Computed values

Crystal, Case, Theory, Remark, O 1s CLS relative to the substrate component [eV], Relaxation contribution to the O 1s chemical shift with respect to the substrate peak [eV]
hydroxylated (0001) surface of hexagonal La2O3 with 10.0 OH groups per nm², "surface O atom (bonded to 5 La; 3.3 Å below the adsorbate-free surface's top heavy atom) beside the adsorbed product of the step O-AlCl2* + H2O → O-AlCl(OH)* + HCl (earlier: AlCl3 monomer binds at O-H and loses Cl as HCl), coverage 0.83 per nm²", r²SCAN ΔSCF on r²SCAN+rVV10 geometries, "its lab check passed, but had no case like this; one of several forms of this termination; the surface is metastable, as it has a lower form; the substrate's O line converged slowly; the product may have lower forms; a little less sure, as it converged slowly", -0.46, -0.16